First-principles data

An O atom (bonded to 2 Ga and 1 Zn; 2.55 Å from the defect) at interstitial H (charge +1; as a hydroxyl; nearest metals Ga at 2.5 Å, Ga at 2.5 Å, Ga at 2.8 Å, Zn at 3.1 Å and Zn at 3.3 Å) in amorphous ternary oxide containing gallium and zinc in a mole ratio of 5 to 1 was studied in r2SCAN (remark: not checked against measurements; a learned potential made the glass; without the cell's charged background, about 0.2 eV higher per unit of positive charge; with the core hole its sign may differ), where its initial-state ΔBE(O 1s) vs. the O mean in the defect-free film equals -0.19 eV and its initial-state ΔBE(O 1s) vs. the same atom without the defect equals 0.10 eV.